First-principles data

formula; case; functional; remark; result
O vacancy near the amorphous Al2O3/amorphous SiO2 interface; 2.1 Å into the a-Al2O3 from interface 1; TASK; "one site in one model; a metastable level in HSE06; an unsure charge correction; a lower structure may be missing; the same calculation in HSE06 missed its lab check"; trap energy ET − EV for the +2/+1 transition, with respect to the a-Al2O3 valence band 3.66 eV
O vacancy near the amorphous Al2O3/amorphous In3GaZn2O8 interface; a-Al2O3 side, 4.2 Å from interface 2, site with 3 Al nearest neighbors; HSE; "one site in one model; one charge is only metastable; not converged with the cell's size; an unsure charge correction; a lower structure may be missing; this method missed its lab check"; "trap energy ET − EV for the +2/0 transition, with respect to the a-Al2O3 valence band 4.13 eV; separation between the amorphous Al2O3 conduction-band edge and the +2/0 trap level, EC − Et 1.31 eV"